Calculated properties

rhombohedral AuBa2P (R3m, rhombohedral) by PBEsol on HSE06 bands + SOC => direction-averaged μ_e at room temperature 89.80 cm2/V·s, 300 K electron mobility parallel to the basal plane 94.20 cm2/V·s, μ_n (∥ c, T = 300 K) 80.99 cm2/V·s
In4Sb3P (Cm), +2% uniaxial strain along [001], other dimensions held by r2SCAN (remark: doubtful: differences from other cells or methods may come from unequal k-meshes, smearings or other settings; without LO-TO splitting) => highest Γ-point phonon frequency 275 cm-1
orthorhombic Sn2AgTe3 (Immm, orthorhombic) by HSE03 => density of states within about 0.2 eV of the Fermi energy 0.345 states/eV per atom, G_H 18.67 GPa, VRH-averaged elastic modulus E 49.70 GPa, polycrystalline Poisson's ratio ν (Hill average) 0.331, longitudinal sound speed in the polycrystalline material 3.268 km/s, S-wave velocity of the polycrystalline material 1.642 km/s
trigonal Sn2BaTe3 (P-3m1, trigonal) by PBEsol (remark: doubtful) => ε_∞ (isotropic average) 17.36, n_avg (long-wavelength limit, mean over directions) 4.166
tetragonal Mg2NaCsAs2 (P4mm, tetragonal) by PBEsol => hole conductivity effective mass (directional harmonic mean) 0.561 m₀, G_H 11.83 GPa, VRH-averaged elastic modulus E 30.04 GPa, c11 63.61 GPa, c12 4.24 GPa
tetragonal Cu2RuW (I4/mmm, tetragonal) by r2SCAN+rVV10 => density of states within about 0.2 eV of the Fermi energy 0.498 states/eV per atom, average Fermi velocity 5.420 10⁵ m/s
tetragonal NiRu2W (P4/mmm, tetragonal) by RPA@r2SCAN => ΔE_f 0.0 eV per atom
ScGaAlN3 (I4mm) by WC (remark: doubtful: it includes the strain energy of another functional's geometry) => ΔE_f -1.4 eV per atom